DFT results

Compound, Symmetry, System, Functional, Remark, Calculated band gap [eV], experimental value
copper aluminum telluride, "P3m1, #156", -, DFT (PBEsol), -, 0.00, CuAlTe2 (I-42d): band gap 2.06 eV
Ge3Hf3N8, P-6, -, HSE06@PBE, -, 2.90, -
CdPbS2, R3m, -, HSE06@PBE, -, 1.99, -
In4Al2P5Sb, Pm, -4.5% uniaxial strain along [001], SCAN, -, 0.75, -
ScGaAl2P4, "P4/mmm, #123", -, optB88-vdW, -, 0.00, -
Ti2SnO6, "C222, #21", -, hybrid DFT (HSE06), -, 5.06, -
Ga3PAs2, "P3m1, #156", -, hybrid DFT (HSE06), -, 1.38, -
AlGe2TaO6, "Fm-3m, #225", under 2 GPa pressure, PBE0@PBE, -, 3.81, -
gallium(II) telluride, -, "two-dimensional crystal, in the GaSe lattice", DFT (PBEsol), -, 0.70, -
In6AlPAs6, Cm, -1% biaxial strain in the (010) plane, DFT (PBEsol), doubtful: the gap is so narrow that the bands may be crossed or inverted, 0.06, -
GeScSb3S7, "P3m1, #156", -2% uniaxial strain parallel to [0001], rVV10, -, 0.57, -
Sn2S3Te, "Ima2, #46", -, DFT (PBE), -, 0.00, -